DFT results

At the r2SCAN+D3(BJ) level, CdHg$_5$S$_2$Se$_4$ (space group P1) (+0.5% biaxial strain in the (001) plane) shows a V/N of 28 Å3/atom.

At the LDA level, TaVMoIr (space group F-43m) shows an average DOS within approximately ±0.2 eV of the Fermi level of 0.931 states/eV per atom and an avg. Fermi velocity v$_F$ of 3.066 10⁵ m/s.

At the PBEsol level, Na$_2$TlInF$_6$ (space group R3) (+1.5% shear strain between [0001] and [11-20]) shows a strain energy per atom of 0.145 meV atom⁻¹ and a σ$_{shear}$ of 0.191 GPa.

At the AM05 level, chromium tetraboride (space group Immm) (+0.8% uniaxial strain along [100]) shows an average DOS within approximately ±0.2 eV of the Fermi level of 0.114 states/eV per atom.